{"compound": "LiCaInF6", "space_group": "P-31c", "method": "DFT-PBE", "remark": "without LO-TO splitting", "highest zone-center phonon [cm⁻¹]": 499}